Calculated properties

compound	case	method	remark	result
non-crystalline In-Ga oxide of metal composition In:Ga = 1:5	O atom (neighbours Ga at 1.82 Å (which has 4 O), Ga at 1.85 Å (4 O), Ga at 1.91 Å (4 O); 2.44 Å from the defect) at an O vacancy (charge +2; the missing O was bonded to 3 Ga; nearest metals Ga at 2.1 Å, Ga at 2.4 Å, Ga at 3.0 Å, Ga at 3.1 Å and Ga at 3.6 Å), broadened by 1 eV, energy scale aligned to the experimental peak of ZnO	r2SCAN with a full core hole	not checked against measurements; a learned potential made the glass; includes a lasting rearrangement of the glass	O K-edge absorption cross section at the 1st of 2 peaks 1.10 Mb; absolute height of the 2nd of 2 peaks in the oxygen K-edge absorption spectrum 1.09 Mb
InGaZnO4 quenched into the amorphous state at 270 K ps⁻¹	O atom (of a hydroxyl; neighbours Ga at 1.92 Å (which has 4 O), Zn at 2.17 Å (4 O), In at 2.19 Å (6 O); H at 0.989 Å; 0.99 Å from the defect) at interstitial H (charge +1; as a hydroxyl; nearest metals Ga at 2.4 Å, Zn at 2.6 Å, Ga at 2.6 Å, In at 2.7 Å and In at 2.7 Å), broadened by 1 eV, energy scale aligned to the experimental peak of ZnO	r2SCAN with half a core hole	not checked against measurements; a learned potential made the glass	O K-edge absorption cross section at the 1st of 3 peaks 0.96 Mb; absolute height of the 2nd of 3 peaks in the oxygen K-edge absorption spectrum 1.18 Mb; O K-edge NEXAFS cross section at the 3rd of 3 maxima 0.61 Mb
amorphous In-Zn oxide (In:Zn = 1:2)	O atom (neighbours Zn at 2.00 Å (which has 4 O), Zn at 2.03 Å (5 O), In at 2.13 Å (5 O), In at 2.19 Å (5 O)), defect-free, quenched sample 3, 1 eV broadening, energy scale calibrated to ZnO's measured peak	r2SCAN with half a core hole	not checked against measurements; a learned potential made the glass	O K-edge absorption cross section at the 1st of 3 peaks 1.17 Mb; absolute height of the 2nd of 3 peaks in the oxygen K-edge absorption spectrum 0.94 Mb; O K-edge NEXAFS cross section at the 3rd of 3 maxima 0.51 Mb
In2O3 in the amorphous phase	O atom (neighbours In at 2.14 Å (which has 5 O), In at 2.15 Å (6 O), In at 2.21 Å (5 O), In at 2.38 Å (6 O); 2.42 Å from the defect) at an O vacancy (charge 0; the missing O was bonded to 4 In; nearest metals In at 2.0 Å, In at 2.2 Å, In at 2.5 Å, In at 2.5 Å and In at 3.4 Å), broadened by 1 eV, energy scale aligned to the experimental peak of ZnO	r2SCAN with half a core hole	not checked against measurements; a learned potential made the glass; it may ionize in a larger cell	O K-edge absorption cross section at the 1st of 3 peaks 1.04 Mb; absolute height of the 2nd of 3 peaks in the oxygen K-edge absorption spectrum 0.71 Mb; O K-edge NEXAFS cross section at the 3rd of 3 maxima 1.09 Mb
non-crystalline Ga-Zn oxide of metal composition Ga:Zn = 2:1	O atom (neighbours Ga at 1.85 Å (which has 5 O), Zn at 1.88 Å (4 O), Zn at 1.95 Å (4 O)), pristine structure from quench run 7, 1 eV line broadening, absolute energy scale set by the measured peak of ZnO	r2SCAN with half a core hole	not checked against measurements; a learned potential made the glass	O K-edge absorption cross section at the 1st of 3 peaks 1.25 Mb; absolute height of the 2nd of 3 peaks in the oxygen K-edge absorption spectrum 1.08 Mb; O K-edge NEXAFS cross section at the 3rd of 3 maxima 0.68 Mb
non-crystalline Ga-Zn oxide of metal composition Ga:Zn = 1:2	O atom (neighbours Zn at 1.91 Å (which has 4 O), Ga at 1.95 Å (5 O), Zn at 2.01 Å (4 O), Zn at 2.02 Å (5 O)), pristine structure from quench run 4, 1 eV line broadening, absolute energy scale set by the measured peak of ZnO	LAK with a full core hole on r2SCAN geometries	not checked against measurements; a learned potential made the glass	O K-edge absorption cross section at the 1st of 4 peaks 1.12 Mb; absolute height of the 2nd of 4 peaks in the oxygen K-edge absorption spectrum 0.86 Mb; O K-edge NEXAFS cross section at the 3rd of 4 maxima 0.75 Mb; σ_peak (O K-edge, peak 4 of 4) 0.49 Mb